Q: What does MACE-MPA-0 (machine-learned potential) give for Sn substituting for As (site 2 of 2) in In4As3Sb (space group I-42m) (1 in 12)?
A: The energy of substitution is 0.7 eV.

Q: What does HSE give for an I substitutional on Te (ITe) (next to 1 Be and 3 Hg) in BeHg3Te4 (space group Amm2) (1-in-16 replacement)?
A: The energy of substitution is 0.7 eV.